{"compound": "intermetallic Rb3AuSn4", "space_group": "Pmmn", "method": "r²SCAN", "crystal density [g/cc]": 4.84, "ΔE vs. competing phases [meV/atom]": -46, "cohesive energy [eV per atom]": 2.71}
{"compound": "intermetallic LaRhZn", "space_group": "Pnma", "method": "r²SCAN", "crystal density [g/cc]": 8.25, "ΔE vs. competing phases [meV/atom]": -16, "cohesive energy [eV per atom]": 4.32, "electronic DOS g(EF) [per eV per atom]": 0.52}
{"compound": "strontium metasilicate", "space_group": "P-1", "method": "r²SCAN", "crystal density [g/cc]": 3.84, "ΔE vs. competing phases [meV/atom]": 16, "cohesive energy [eV per atom]": 6.23, "measured": "SrSiO3 (monoclinic, C2/c): density 3.65 g/cm³"}
{"compound": "calcium lead germanide Ca2PbGe2", "space_group": "P4/mbm", "method": "r²SCAN", "crystal density [g/cc]": 5.63, "ΔE vs. competing phases [meV/atom]": 21, "cohesive energy [eV per atom]": 3.55, "electronic DOS g(EF) [per eV per atom]": 0.45}